Simulation summary

hybrid DFT (HSE06) gives PtCeBr<sub>6</sub> (C2/m) a calculated band gap of 1.6 eV.

r2SCAN+U+rVV10 predicts that CrTl<sub>2</sub>I<sub>6</sub> (Fm-3m) has a calculated band gap of 0.0 eV.

hybrid DFT (HSE06) predicts that Ni2Pd5 (C2/c) has a calculated band gap of 0.0 eV.

hybrid DFT (HSE06) predicts that Al2TeSe4 (I4/m) has a calculated band gap of 2.2 eV.

r2SCAN+U gives CoBiBa<sub>2</sub>O<sub>6</sub> (I4/mmm) a calculated band gap of 0.5 eV.

DFT (r2SCAN) gives HfTi5N4 (C2/m) a calculated band gap of 0.0 eV.

hybrid DFT (HSE06) predicts that Ba2SrSn2Sb4 (C2/m) has a calculated band gap of 0.0 eV.

hybrid DFT (HSE06) predicts that Tl2ScSbTe4 (P2/m) has a calculated band gap of 0.4 eV.